Calculated properties

crystal & space group & method & ρ$_{calc}$ [g cm⁻³] & mean nearest-neighbour distance [Å] & a [Å] & lattice parameter b [Å] & average distance between Bi and its 9 nearest neighbours [Å] & average distance between Sb and its 9 nearest neighbours [Å] \\
\hline
BiSbF$_{6}$ & #38 & r2SCAN & 6.636 & 2.197 & 7.326 & 3.757 & 2.436 & 2.423 \\